## one H2 molecule on free-standing monolayer 1H-MoS2 with a hole of one ring (three Mo and three S columns), chemisorbed
RPBE-D3(0) on r2SCAN+rVV10 geometries results
remark: one such state, which may not be the lowest
max. antiparallel local moment (PAW sphere, absolute value): 0.23 Bohr magnetons
μ_max (PAW sphere): 0.23 Bohr magnetons

## one CO molecule on unsupported graphene containing a single-hexagon pore of six vacant sites, physically adsorbed
RPBE-D3(0) on r2SCAN+rVV10 geometries results
remark: the molecule can also react with the sheet
max. antiparallel local moment (PAW sphere, absolute value): 0.52 Bohr magnetons
μ_max (PAW sphere): 0.52 Bohr magnetons

## 1H-MoS2 monolayer (free-standing) with one upper-face S replaced by O, plus one He atom, at the penetration transition state
HSE06-D3(BJ) on r2SCAN+rVV10 geometries results
max. antiparallel local moment (PAW sphere, absolute value): 0.76 Bohr magnetons
μ_max (PAW sphere): 0.78 Bohr magnetons
theoretical band gap at Γ for a periodic sheet of 81 atoms: 1.51 eV